Simulation summary

Formula  Functional  Remark  Result
glassy SiAlOxNy (Si:Al = 59.5:40.5, O:N = 60:40)  DFT (r2SCAN)  a learned potential made the glass  calculated electronic gap counting tail states 3.55 eV
amorphous Ge18Si15S67  r²SCAN+D3  a learned potential made the glass  calculated energy gap excluding band tails 2.56 eV
glassy BSiYOxNy (B:Si:Y = 42:33:25, O:N = 80:20)  r²SCAN+rVV10  a learned potential made the glass  density (d) 3.148 g/cm³; elastic modulus (E) 85.1 GPa; average cation coordination 4.18; mean bond length ⟨d⟩ 1.846 Å; ΔEf -2.63 eV per atom
amorphous As22Ge9Ga7S62  r²SCAN+D3  a learned potential made the glass  formation energy E_f -0.225 eV per atom
glassy Zn0.74W0.16Ge0.1O1.42  r²SCAN with HSE06's shift  a learned potential made the glass  refractive index at a wavelength of 633 nm 2.007
amorphous Ta50Bi34Ti16 oxide  r²SCAN+rVV10  a learned potential made the glass  density (d) 7.751 g/cm³; elastic modulus (E) 76.1 GPa; average cation coordination 5.80; mean bond length ⟨d⟩ 2.092 Å; ΔEf -2.63 eV per atom
glassy SiZrOxNy (Si:Zr = 94:6, O:N = 43:57)  r²SCAN with HSE06's shift  a learned potential made the glass  calculated optical band gap (Tauc) 3.90 eV; refractive index at a wavelength of 633 nm 1.845
glassy Ge0.36Te0.3Se0.34  r²SCAN with HSE06's shift  a learned potential made the glass; this method failed a lab check: Tauc gap, between like materials  calculated optical band gap (Tauc) 0.835 eV
glassy Si0.63B0.21K0.16O1.655  r²SCAN+rVV10  a learned potential made the glass  density (d) 2.190 g/cm³; elastic modulus (E) 48.6 GPa; average cation coordination 4.29; mean bond length ⟨d⟩ 1.907 Å; ΔEf -2.83 eV per atom
glassy Ge0.35As0.24S0.41  r²SCAN+D3  a learned potential made the glass  formation energy E_f -0.111 eV per atom
glassy Ge0.4As0.1Sb0.05Te0.45  r²SCAN with HSE06's shift  a learned potential made the glass  refractive index at a wavelength of 1550 nm 4.842
amorphous Al40.5Si34.5Sr15Ti10 oxide  hybrid DFT (HSE06)  a learned potential made the glass  calculated electronic gap counting tail states 4.90 eV
glassy SiBOxNy (Si:B = 80:20, O:N = 70:30)  r²SCAN+rVV10  a learned potential made the glass  density (d) 2.394 g/cm³; elastic modulus (E) 103 GPa; average cation coordination 3.78; mean bond length ⟨d⟩ 1.626 Å; ΔEf -2.24 eV per atom
amorphous Zn64In30Sn6 oxide  DFT (r2SCAN)  a learned potential made the glass  ε(0) 14.8
melt-quenched amorphous Fe0.5B0.2Co0.2Ta0.1  DFT (r2SCAN)  a learned potential made the glass  density (d) 9.115 g/cm³; mean coordination number 12.2; mean bond length ⟨d⟩ 2.499 Å; ΔEf -0.00234 eV per atom
glassy SiBAlOxNy (Si:B:Al = 40:36:24, O:N = 70:30)  DFT (r2SCAN)  a learned potential made the glass  ε(0) 5.78